Calculated properties

According to G0W0 from r2SCAN (with r2SCAN's spin-orbit coupling added), orthorhombic Bi2TiO5 (Cmc2_1, no. 36) has a calculated min. direct gap (G0W0, incl. SOC) of 4.13 eV and a calculated ΔE_g (direct minus fundamental, SOC-corrected G0W0) of 0.03 eV.
At the G0W0 from r2SCAN (with r2SCAN's spin-orbit coupling added) level, orthorhombic ZnBe2Se3 (Imm2, no. 44) shows a calculated min. direct gap (G0W0, incl. SOC) of 4.18 eV and a calculated ΔE_g (direct minus fundamental, SOC-corrected G0W0) of 0.24 eV.
At the G0W0 from r2SCAN level, rhombohedral KScS2 (R-3m, no. 166) shows a calculated min. direct gap (G0W0, incl. SOC) of 4.42 eV and a calculated ΔE_g (direct minus fundamental, SOC-corrected G0W0) of 0.91 eV.
At the G0W0 from r2SCAN (with r2SCAN's spin-orbit coupling added) level, In4AsP3 (Pmn21) shows a calculated min. direct gap (G0W0, incl. SOC) of 1.18 eV and a calculated ΔE_g (direct minus fundamental, SOC-corrected G0W0) of 0.00 eV.
According to G0W0 from r2SCAN (with r2SCAN's spin-orbit coupling added), tetragonal Be2SnSiP4 (I-4, no. 82) has a calculated min. direct gap (G0W0, incl. SOC) of 2.08 eV and a calculated ΔE_g (direct minus fundamental, SOC-corrected G0W0) of 0.22 eV.
According to G0W0 from r2SCAN (with r2SCAN's spin-orbit coupling added), β-PbF2 has a calculated min. direct gap (G0W0, incl. SOC) of 6.88 eV and a calculated ΔE_g (direct minus fundamental, SOC-corrected G0W0) of 0.15 eV.
At the G0W0 from r2SCAN (with r2SCAN's spin-orbit coupling added) level, hexagonal TlLaO3 (P6_3cm, no. 185) shows a calculated min. direct gap (G0W0, incl. SOC) of 2.66 eV and a calculated ΔE_g (direct minus fundamental, SOC-corrected G0W0) of 0.08 eV.
At the G0W0 from r2SCAN (with r2SCAN's spin-orbit coupling added) level, rhombohedral BaTiO3 shows a calculated min. direct gap (G0W0, incl. SOC) of 4.81 eV and a calculated ΔE_g (direct minus fundamental, SOC-corrected G0W0) of 0.37 eV.
According to G0W0 from r2SCAN (with r2SCAN's spin-orbit coupling added), HgF2 (P42/mnm) has a calculated min. direct gap (G0W0, incl. SOC) of 3.87 eV and a calculated ΔE_g (direct minus fundamental, SOC-corrected G0W0) of 0.16 eV.
At the G0W0 from r2SCAN (with r2SCAN's spin-orbit coupling added) level, monoclinic SrB2O4 (C2, no. 5) shows a calculated min. direct gap (G0W0, incl. SOC) of 8.24 eV and a calculated ΔE_g (direct minus fundamental, SOC-corrected G0W0) of 0.01 eV.
At the G0W0 from r2SCAN level, hexagonal TiF2 (P6_3/mmc, no. 194) shows a calculated min. direct gap (G0W0, incl. SOC) of 2.19 eV and a calculated ΔE_g (direct minus fundamental, SOC-corrected G0W0) of 0.05 eV.
According to G0W0 from r2SCAN (with r2SCAN's spin-orbit coupling added), trigonal MgZn2N2 (P-3m1, no. 164) has a calculated min. direct gap (G0W0, incl. SOC) of 1.54 eV and a calculated ΔE_g (direct minus fundamental, SOC-corrected G0W0) of 0.00 eV.
At the G0W0 from r2SCAN (with r2SCAN's spin-orbit coupling added) level, triclinic Cd2GeSiAs2P2 (P1, no. 1) shows a calculated min. direct gap (G0W0, incl. SOC) of 1.54 eV and a calculated ΔE_g (direct minus fundamental, SOC-corrected G0W0) of 0.00 eV.
At the G0W0 from r2SCAN (with r2SCAN's spin-orbit coupling added) level, orthorhombic ZnGa2GeN4 (Cmc2_1, no. 36) shows a calculated min. direct gap (G0W0, incl. SOC) of 3.11 eV and a calculated ΔE_g (direct minus fundamental, SOC-corrected G0W0) of 0.00 eV.
According to G0W0 from r2SCAN (with r2SCAN's spin-orbit coupling added), Sr2AlVO6 (Fm-3m) has a calculated min. direct gap (G0W0, incl. SOC) of 2.80 eV and a calculated ΔE_g (direct minus fundamental, SOC-corrected G0W0) of 0.10 eV.
According to G0W0 from r2SCAN, trigonal MgBe2Al2N4 (P-3m1, no. 164) has a calculated min. direct gap (G0W0, incl. SOC) of 4.89 eV and a calculated ΔE_g (direct minus fundamental, SOC-corrected G0W0) of 0.08 eV.
According to G0W0 from r2SCAN (with r2SCAN's spin-orbit coupling added), orthorhombic Ge3SiO8 (Cmmm, no. 65) has a calculated min. direct gap (G0W0, incl. SOC) of 5.38 eV and a calculated ΔE_g (direct minus fundamental, SOC-corrected G0W0) of 0.00 eV.
According to G0W0 from r2SCAN (with r2SCAN's spin-orbit coupling added), orthorhombic Ge2ON2 (Imm2, no. 44) has a calculated min. direct gap (G0W0, incl. SOC) of 5.17 eV and a calculated ΔE_g (direct minus fundamental, SOC-corrected G0W0) of 0.32 eV.
At the G0W0 from r2SCAN (with r2SCAN's spin-orbit coupling added) level, NiAs-type MgTe (P6_3/mmc, no. 194) shows a calculated min. direct gap (G0W0, incl. SOC) of 3.16 eV and a calculated ΔE_g (direct minus fundamental, SOC-corrected G0W0) of 1.32 eV.
At the G0W0 from r2SCAN (with r2SCAN's spin-orbit coupling added) level, tetragonal GaN (P4_2/mnm, no. 136) shows a calculated min. direct gap (G0W0, incl. SOC) of 3.48 eV and a calculated ΔE_g (direct minus fundamental, SOC-corrected G0W0) of 0.00 eV.
According to G0W0 from r2SCAN, hexagonal NaBC5 (P-6m2, no. 187) has a calculated min. direct gap (G0W0, incl. SOC) of 1.02 eV and a calculated ΔE_g (direct minus fundamental, SOC-corrected G0W0) of 0.21 eV.
According to G0W0 from r2SCAN (with r2SCAN's spin-orbit coupling added), orthorhombic Cs4Sn2Br3Cl9 (Amm2, no. 38) has a calculated min. direct gap (G0W0, incl. SOC) of 4.83 eV and a calculated ΔE_g (direct minus fundamental, SOC-corrected G0W0) of 0.00 eV.
At the G0W0 from r2SCAN (with r2SCAN's spin-orbit coupling added) level, orthorhombic Na4CdP2 (Pmn2_1, no. 31) shows a calculated min. direct gap (G0W0, incl. SOC) of 0.92 eV and a calculated ΔE_g (direct minus fundamental, SOC-corrected G0W0) of 0.00 eV.
At the G0W0 from r2SCAN (with r2SCAN's spin-orbit coupling added) level, monoclinic ZnIn2Ga2As4Te (Cm, no. 8) shows a calculated min. direct gap (G0W0, incl. SOC) of 0.85 eV and a calculated ΔE_g (direct minus fundamental, SOC-corrected G0W0) of 0.00 eV.